Simulation summary

Ca2BiBr (R-3m), +2% uniaxial strain along [0001] by MN15 -> theoretical electronic band gap 1.75 eV
Zr₈AlIn (P4/m, tetragonal) by DFT-PBEsol -> speed of sound (longitudinal, polycrystalline) 4.753 km s⁻¹, polycrystalline shear wave velocity 2.417 km s⁻¹, Debye temperature (elastic) 290.4 K
CrNi₂Ag (P4/mmm, tetragonal), under 10 GPa pressure by DFT-HSE06 (remark: without LO-TO splitting) -> maximum zone-center phonon frequency (no LO-TO splitting) 319 cm-1
ErPtP (F4̄3m, cubic) by DFT-PBEsol -> volume 19.9 Å³ per atom
CaFeRuGe₂ (I4̄m2, tetragonal) by PBEsol+DMFT -> highest long-lived on-site d-electron moment in the paramagnetic (PM) phase 1.810 μB, largest unscreened (instantaneous) d-shell local moment 2.310 μB, quasi-particle mass in units of the bare band mass 3.570
LaAg3Al2 (P6/mmm) by DFT-r2SCAN -> density of states N(E) averaged over approximately EF ± 0.4 eV 0.517 states/eV per atom
Ti₂TaAl₃ (Cmmm, orthorhombic) by PET-OMat-S (machine-learned potential) -> E_f -0.36 eV/atom
Sc2HfN3 (P-3m1) by PET-OMat-S (machine-learned potential) -> bulk modulus 215 GPa
magnesium cyanamide (R3̄m, rhombohedral), uniaxial strain ∥ [112̄0]: -1.6% by PET-MAD-S 1.6 (machine-learned potential) -> volume 10.8 Å³ per atom
NbAl (Fd3̄m, cubic), at the lattice parameters of WAl by vdW-DF2 (remark: without LO-TO splitting) -> maximum zone-center phonon frequency (no LO-TO splitting) 327 cm-1
ZrTi2Se6 (R-3), +4.5% biaxial strain in the (0001) plane, other dimensions held by HSE12s -> theoretical electronic band gap 0.75 eV
NbTiGe (I4/mmm, tetragonal) by DFT-PBEsol -> volume 16.0 Å³ per atom
MgPbSn₂S₃Se (Pm, monoclinic) by DFT-PBEsol -> frequency of the lowest Γ-point optical mode (negative values denote imaginary frequencies) 45.37 cm-1
HfV₄Mo₃ (P4/mmm, tetragonal) by DFT-PBEsol -> electrical resistivity at 300 K 25.5 micro-ohm cm
KBaSeCl (P4/mmm, tetragonal) by DFT (LDA) -> theoretical electronic band gap 1.99 eV
Mg4Bi (P-3m1) by PET-OMat-S (machine-learned potential) (remark: without LO-TO splitting) -> maximum zone-center phonon frequency (no LO-TO splitting) 284 cm-1
Zr₄SnGe (Imma, orthorhombic) by DFT-r2SCAN -> volume 21.6 Å³ per atom
Mn₂VO₄ (C2/m, monoclinic), at the lattice parameters of Zn₂VO₄ by DFT-PBEsol -> average nearest-neighbor distance 1.902 Å
BaGa₂As₂ (R3̄m, rhombohedral) by DFT-PBEsol -> E_f -0.61 eV/atom
Cd₂HgZnSe₃S (Pmm2, orthorhombic), +1.2% isotropic strain within the (001) plane by DFT-PBEsol -> volume 25.9 Å³ per atom
Nb₂SeS₃ (Cm, monoclinic) by r2SCAN+D3(BJ)-ATM (remark: doubtful: the cell and its end members may not have kept one structure) -> enthalpy of mixing ΔH_mix from the R3m end members NbSe₂ and NbS₂ -5.460 meV per atom
GaAlN2 (Cm), +1.5% uniaxial strain along [100] by DFT-PBEsol -> static dielectric constant ε0 9.6
Hg₃Zn₅S₅Se₃ (P3m1, trigonal), +2.4% isotropic strain within the (0001) plane by DFT-HSE06 -> theoretical lowest direct bandgap 0.869 eV, E_strained − E_unstrained 8.868 meV per atom, mean in-plane normal stress in the tension-positive convention 2.472 GPa
zincblende cadmium selenide (F4̄3m, cubic) by DFT (LDA) -> theoretical electronic band gap 0.36 eV; vs measured: band gap 1.7 eV (sphalerite, 300 K, direct)
Fr₂KYCl₆ (Fm3̄m, cubic) by DFT-r2SCAN -> volume 35.4 Å³ per atom
SrCu₂Te₂ (P3̄m1, trigonal) by DFT-HSE06 -> theoretical electronic band gap 1.84 eV
Pd₂AuSn₂ (P3m1, trigonal) by DFT-r2SCAN -> E_f -0.36 eV/atom
In₂AsPSe₆Te₂ (P1, triclinic) by PET-OMat-S (machine-learned potential) -> frequency of the lowest Γ-point optical mode (negative values denote imaginary frequencies) 31.09 cm-1
Pb₂Mn₂S₃Te (Pm, monoclinic) by DFT-HSE06 (remark: not the ground state) -> volume 29.1 Å³ per atom
LaPdGa₅ (P4/mmm, tetragonal) by DFT-PBEsol -> density 7.292 g/cm3, average nearest-neighbor distance 2.722 Å, unit-cell edge length a 4.401 Å, unit-cell parameter c 6.983 Å, mean bond length between the Pd site and its 8 nearest neighbours 2.584 Å
BaAg₂SiS₂Te₂ (C2, monoclinic) by HISS+SOC -> volume 27.8 Å³ per atom
AuBiOS (Cmme) by WC -> density of states N(E) averaged over approximately EF ± 0.2 eV 0.043 states/eV per atom